Calculated properties

RbAlS2 (Ama2) by HSE06 => atomic volume 32 Å³/atom